1. Mg3Sc (Pm-3m), (111) surface, 5.2 Å film: revPBE (remark: doubtful: it includes the strain energy of another functional's geometry) surface energy σ 0.8 J/m^2
2. AlGa₅N₆ (101̄0) (P31m, no. 157), 9.6 Å thick film: HSE06@PBE calculated Eg (direct) 3.151 eV
3. PtPd₃Ni₂Si₃ (010) (Amm2, no. 38), 15.9 Å thick film: PET-OMat-S (machine-learned potential) surface energy σ 1.7 J/m^2
4. CuAl₃ (111) (Pm3̄m, no. 221), 9.0 Å thick film: WC D(E) averaged from about 0.2 eV below to about 0.2 eV above EF 0.376 states/eV per atom
5. Li₄SSe (R3̄m, no. 166): revTPSS harmonic mean of the directional hole effective masses 0.648 m_0
6. Ca₂ZrTiO₆ (Fm3̄m, no. 225): hybrid DFT (HSE06) calculated Eg 4.0 eV
7. Mo₃SSe₅ (Cm, no. 8), 2D sheet, 2-layer: HSE06@PBE (remark: doubtful) electron affinity (EA) 3.4 eV
8. In₂PAs (Pmm2, no. 25), neutral arsenic monovacancy, +1% equibiaxial strain in (100) ∥ cubic {110}, supercell size: 32 atoms: PBE+D3 calculated highest occupied to lowest unoccupied eigenvalue gap 0.000 eV
9. PdNiSi₂ (010) (Pmn2₁, no. 31), 10.7 Å thick film: DFT (PBEsol) surface energy σ 1.9 J/m^2
10. β-silver telluride (P2₁/c, no. 14): r2SCAN+D3(BJ) (remark: doubtful) D(E) averaged from about 0.4 eV below to about 0.4 eV above EF 0.042 states/eV per atom
11. W₂GeSi₃ (Amm2, no. 38): DFT (PBEsol) (remark: doubtful) D(E) averaged from about 0.2 eV below to about 0.2 eV above EF 0.114 states/eV per atom
12. N-melilite La₂Si₃N₄O₃ (100), 3.9 Å thick film: DFT (PBE) IP 4.4 eV
13. Mo₄S₆TeSe (Cm, no. 8), neutral selenium-on-sulfur antisite (site 4 of 6), simulation box of 24 atoms: hybrid DFT (HSE06) calculated max. energy gap near EF 1.091 eV, calculated highest occupied to lowest unoccupied eigenvalue gap 1.091 eV
14. InAlO₃ (C2/m, no. 12): PW91 mean atomic volume 11 A^3/atom
15. Sn2PbS3 (P-3m1), (10-10) surface, 10.8 Å film: DFT (PBEsol) electron affinity (EA) 4.2 eV
16. CdHgSeTe (112̄0) (R3m, no. 160), 8.9 Å thick film: HSE06+D3(BJ) calculated Eg 1.6 eV